- AgHg2GaTe4 (space group I-4, tetragonal): r²SCAN+rVV10 E_f -0.23 eV atom⁻¹